Simulation summary

When tetragonal Ti₂MnCoIr₂Ga₂ in P4̄m2, No. 115 is calculated with DFT-r2SCAN, the D(EF) is 0.30 per eV per atom.

When orthorhombic Sr₅CaZn₆ in Cmmm, No. 65 is calculated with DFT-r2SCAN, the hyperbolic spectral bandwidth Δ(ħω) is 0.00 eV and the interband ε2 averaged over 800–2500 nm is 26.

We ran r²SCAN shifted to the HSE06 gap + SOC on trigonal GeAtBr in P3m1, No. 156 and found that its ordinary-ray index of refraction at a wavelength of 589 nm is 3.75 and its index of refraction for c-polarized light (589 nm) is 3.09.

When Ag5SeF2 in Cm is calculated with DFT-r2SCAN, the mean atomic volume is 16.9 Å3/atom.

We ran DFT-r2SCAN on cubic MgPd₃ in Fm3̄m, No. 225 and found that its Drude plasma energy ħΩ_p is 2.41 eV, its root-mean-square Fermi velocity is 3.81 ×10⁵ m/s and its product of resistivity and mean free path is 38.1 ×10⁻¹⁶ Ω m².

We ran DFT-r2SCAN on orthorhombic MgAg₆In in Amm2, No. 38 and found that its L* value is 92, its a* coordinate in CIELAB color space is 2, its CIELAB b* is 4 and its metric chroma C*ab is 4.

We ran DFT-r2SCAN on Hf2Pd9Pt in P4/mmm and found that its mean atoms-in-molecules (AIM) basin volume for Hf is 12.2 Å^3, its mean atoms-in-molecules (AIM) basin volume for Pd is 16.1 Å^3 and its mean atoms-in-molecules (AIM) basin volume for Pt is 17.9 Å^3.

We ran DFT-r2SCAN on tetragonal La₂Cu₄Zn₃In in P4̄m2, No. 115 and found that its real permittivity ε′ at 633 nm is -11 and its absorptive part ε2 of the complex permittivity for 633 nm light is 15.